Simulation summary

Formula; Symmetry; System; Method; Remark; Result
GaAsP (P fraction 0.1875)/InAlP (In fraction 0.3125), pseudomorphic on GaAs(001); -; -; HSE06+SOC; -; "conduction band offset (In0.3125Al0.6875P relative to GaAs0.8125P0.1875) -0.102 eV; valence band offset (GaAs0.8125P0.1875 relative to In0.3125Al0.6875P) 0.730 eV; theoretical Eg(GaAs0.8125P0.1875) 1.46 eV; theoretical Eg(In0.3125Al0.6875P) 2.09 eV"
orthorhombic TaB(001) on top of tetragonal NaMgAs(001); -; -; r²SCAN+rVV10; this method failed a lab check: work of separation; ideal work of separation (W_sep) 1.32 J/m2
Fm-3m Au(100) on C2/m Al2O3(100); -; -; r²SCAN+rVV10; this method failed a lab check: work of separation; ideal work of separation (W_sep) 0.599 J/m2
InGaAs (In fraction 0.5625)/In0.1875Ga0.8125As0.625Sb0.375, pseudomorphic on InP(001); -; -; HSE06+SOC; -; "conduction band offset (In0.1875Ga0.8125As0.625Sb0.375 relative to In0.5625Ga0.4375As) 0.303 eV; valence band offset (In0.5625Ga0.4375As relative to In0.1875Ga0.8125As0.625Sb0.375) -0.353 eV; theoretical Eg(In0.5625Ga0.4375As) 0.601 eV; theoretical Eg(In0.1875Ga0.8125As0.625Sb0.375) 0.552 eV"
tetragonal In(110) on top of monoclinic CaAl4O7(11-1); -; -; r²SCAN+rVV10; -; shortest film–substrate distance 2.23 Å
DyScRu2Os2Si2C2; No. 38; -; r2SCAN; 4f moments left out; magnetic moment per atom 0.0 μB per atom
cubic YPt2(100) on top of hexagonal Hf5Al3N(10-10); -; -; r²SCAN+rVV10; -; "ideal work of separation (W_sep) 3.59 J/m2; shortest film–substrate distance 2.44 Å; contact potential difference -0.304 eV"
B-type pentoxide-structured Nb2O5(110)/Mo(110) interface; -; -; r²SCAN+rVV10; -; interface distance d_int 1.38 Å
Be3Hf–ZrO2 interface; -; -; r2SCAN; "a learned potential made the glass; this method failed a lab check: effective work function on HfO₂"; effective workfunction Φ_eff 3.67 eV
cubic FeNi3(110) on top of cubic MgO(100); -; -; r²SCAN+rVV10; this method failed a lab check: work of separation; ideal work of separation (W_sep) 1.02 J/m2
cubic BaZrO3(110)/orthorhombic Zn2SnO4(010) [spinel (110)] interface; -; -; r²SCAN+rVV10 with HSE06 band edges; -; "valence band offset (BaZrO3 relative to Zn2SnO4) -0.194 eV; conduction band offset (BaZrO3 relative to Zn2SnO4) 1.67 eV"
KY3ThCoNi2C9; No. 31; -; r2SCAN; -; volume 14 A^3/atom
Pd3Ta–HfO2 interface; -; -; r²SCAN with HSE06 band edges; "a learned potential made the glass; doubtful"; φBp 3.44 eV
CoRu7; No. 187; (10-10)-oriented surface; r2SCAN; -; surface energy σ 3.0 J/m2
Fm-3m NaCl(100) on Cmcm Ta3N5(001); -; -; r²SCAN+rVV10 with HSE06 band edges; -; "valence band offset (NaCl relative to Ta3N5) -2.51 eV; conduction band offset (NaCl relative to Ta3N5) 1.94 eV"
InAs/InAlAs (In fraction 0.5), pseudomorphic on InAs(001); -; -; HSE06+SOC; -; "conduction band offset (In0.5Al0.5As relative to InAs) 0.621 eV; valence band offset (InAs relative to In0.5Al0.5As) 0.107 eV; theoretical Eg(InAs) 0.300 eV; theoretical Eg(In0.5Al0.5As) 1.03 eV"
cubic CsF(100)/cubic RbH(100) interface; -; -; r²SCAN+rVV10 with HSE06 band edges; -; "valence band offset (CsF relative to RbH) -3.47 eV; conduction band offset (CsF relative to RbH) -0.0305 eV"
hexagonal Lu(0001) on top of 4H SiC(0001)A; -; -; r²SCAN+rVV10; this method failed a lab check: work of separation; ideal work of separation (W_sep) 4.96 J/m2
Pm-3n V3Sn(110) on Ia-3 In2O3(110); -; -; r²SCAN+rVV10 with HSE06 band edges; this method failed a lab check: a barrier's change between two metals on one substrate; "φBn -0.586 eV; φBp 3.19 eV"
tetragonal ZnF2(100)/tetragonal CuBSe2(101) interface; -; -; r²SCAN+rVV10 with HSE06 band edges; -; "valence band offset (ZnF2 relative to CuBSe2) -4.16 eV; conduction band offset (ZnF2 relative to CuBSe2) -0.351 eV"
cubic AgBr(100) on top of monoclinic Ca3WO6(001); -; -; r²SCAN+rVV10; -; "ideal work of separation (W_sep) 1.00 J/m2; shortest film–substrate distance 2.22 Å; interfacial dipole 1.73 eV"
tetragonal Nb21S8(100) on top of cubic CaO(100); -; -; r²SCAN+rVV10; -; "shortest film–substrate distance 2.11 Å; interfacial dipole 2.65 eV"
Fm-3m Al(111) on Fm-3m K2S(111); -; -; r²SCAN+rVV10; this method failed a lab check: work of separation; ideal work of separation (W_sep) 0.261 J/m2
cubic CaF2(110) on top of rhombohedral BiAlO3(11-20); -; -; r²SCAN+rVV10; -; shortest film–substrate distance 2.23 Å
monoclinic Ga2O3(100)/monoclinic CaGa4O7(100) interface; -; -; r²SCAN+rVV10 with HSE06 band edges; -; "valence band offset (Ga2O3 relative to CaGa4O7) -0.765 eV; conduction band offset (Ga2O3 relative to CaGa4O7) -1.08 eV"
tetragonal PbF4(001)/rhombohedral CaSnF6(11-20) interface; -; -; r²SCAN+rVV10 with HSE06 band edges; -; "valence band offset (PbF4 relative to CaSnF6) -0.277 eV; conduction band offset (PbF4 relative to CaSnF6) -4.49 eV"
InGaAs (In fraction 0.125)/AlGaAs (Al fraction 0.4375), pseudomorphic on GaAs(001); -; -; HSE06+SOC; -; "conduction band offset (Al0.4375Ga0.5625As relative to In0.125Ga0.875As) 0.517 eV; valence band offset (In0.125Ga0.875As relative to Al0.4375Ga0.5625As) 0.310 eV; theoretical Eg(In0.125Ga0.875As) 1.09 eV; theoretical Eg(Al0.4375Ga0.5625As) 1.92 eV"
Fm-3m CoSi2(111) on P21/c Pd7Se2(100), fit 4; -; -; r²SCAN+rVV10; -; "ideal work of separation (W_sep) 3.31 J/m2; shortest film–substrate distance 2.27 Å; contact potential difference -0.0192 eV"
cubic Au(100) on top of tetragonal CaHBr(001); -; -; r²SCAN+rVV10; this method failed a lab check: work of separation; ideal work of separation (W_sep) 0.386 J/m2
cubic BaZrO3(100)/cubic ZrOS(100) interface, fit 2; -; -; r²SCAN+rVV10 with HSE06 band edges; -; "valence band offset (BaZrO3 relative to ZrOS) -1.50 eV; conduction band offset (BaZrO3 relative to ZrOS) -0.308 eV"
rhombohedral Ni3C(10-14)/tetragonal HfSiO4(101) Schottky contact; -; -; r²SCAN+rVV10 with HSE06 band edges; this method failed a lab check: a barrier's change between two metals on one substrate; "φBn 3.56 eV; φBp 3.73 eV"
InAsSb (Sb fraction 0.0625)/In0.125Al0.875As0.5Sb0.5, pseudomorphic on GaSb(001); -; -; HSE06+SOC; -; "conduction band offset (In0.125Al0.875As0.5Sb0.5 relative to InAs0.9375Sb0.0625) 1.17 eV; valence band offset (InAs0.9375Sb0.0625 relative to In0.125Al0.875As0.5Sb0.5) 0.0186 eV; theoretical Eg(InAs0.9375Sb0.0625) 0.208 eV; theoretical Eg(In0.125Al0.875As0.5Sb0.5) 1.39 eV"